| formula | system | functional | remark | result |
|---|---|---|---|---|
| Ru(0001)-(2×2) with 0.25 ML of O in hcp sites | reacted (benzene)(1,3-cyclohexadiene)ruthenium (split into C6H8Ru (on O and Ru) and C6H6 (with no bond to the surface)), coverage 0.99 per nm² | r²SCAN on r²SCAN+rVV10 geometries | other products may be lower | work function with the adsorbate 3.88 eV |
| amorphous oxide of In and Ga in the atomic ratio 1:2 | O atom (bonded to 1 In and 2 Ga; 2.09 Å from the defect) at an O vacancy holding two H (charge +2; as one H on metal and a hydroxyl; the missing O was bonded to 2 In and 1 Ga; nearest metals Ga at 1.9 Å, In at 2.7 Å, Ga at 3.0 Å, Ga at 3.2 Å and In at 3.4 Å) | r2SCAN meta-GGA | not checked against measurements; a learned potential made the glass; without the cell's charged background, about 0.2 eV higher per unit of positive charge; with the core hole its sign may differ | initial-state O 1s binding-energy shift (relative to its element's mean in the defect-free film) 0.21 eV; initial-state O 1s binding-energy shift (relative to the same atom without the defect) 0.36 eV |